DFT results

[transition-state theory on ωB97M-V//r2SCAN+rVV10 with a CCSD(T) cluster correction] α-cristobalite SiO2(101) terminated by 4.9 non-geminal single silanol groups per nm², reaction O-Si(nPr)(OMe)2* + H2O → O-Si(OH)(OMe)2* + C3H8 (co-reactant's ligand exchange; following O-H* + Si(nPr)(OMe)3 → O-Si(nPr)(OMe)2* + MeOH; the grafted Si is bonded to one O of the surface), 1.63 nm² cell (remark: r2SCAN+rVV10 missed its lab check on barriers; a higher saddle may lie on the way): log10 of the rate constant of crossing the barrier in s⁻¹ (from the adsorbed state, 300 °C) = -9.1, log10 of the rate constant of crossing the barrier in s⁻¹ (from the adsorbed state, 400 °C) = -5.9
[transition-state theory on rev-vdW-DF2//r2SCAN+rVV10] O-covered W(110) (8.0 O atoms per nm² on the terrace), etch step *WO + *O → WO2(g) (the W is an adatom, and takes O from the terrace), 1.13 nm² cell (remark: not checked against measurements; the products lie above the transition state): log10 of the rate constant of crossing the barrier in s⁻¹ (25 °C) = 7.0, log10 of the rate constant of crossing the barrier in s⁻¹ (250 °C) = 9.3, log10 of the rate constant of crossing the barrier in s⁻¹ (600 °C) = 10.5
[transition-state theory on HSE06-D3(BJ)//r2SCAN+rVV10] otherwise H-covered 4H-SiC(0001), reaction CH3* + H* → CH4(g) (recombinative desorption) at two neighbouring top atoms (Si-CH3 and Si-H), 0.98 nm² cell (remark: r2SCAN+rVV10 missed its lab check on barriers; a spin crossing wasn't calculated): log10 of the rate constant of crossing the barrier in s⁻¹ (1100 °C) = 1.1, log10 of the rate constant of crossing the barrier in s⁻¹ (1350 °C) = 3.0, log10 of the rate constant of crossing the barrier in s⁻¹ (1600 °C) = 4.5
[transition-state theory on HSE06-D3(BJ)//r2SCAN+rVV10] Cl-terminated Ge(100)-(2×1), one Cl per dimer atom, etch step (*Ge)GeCl3 → *GeCl + GeCl2(g) (GeCl2 leaving; once the site has reacted with 2 Cl2), 1.28 nm² cell (remark: r2SCAN+rVV10 missed its lab check on barriers; includes the strain of a crowded layer): log10 of the rate constant of crossing the barrier in s⁻¹ (25 °C) = 4.7, log10 of the rate constant of crossing the barrier in s⁻¹ (250 °C) = 8.2, log10 of the rate constant of crossing the barrier in s⁻¹ (600 °C) = 10.0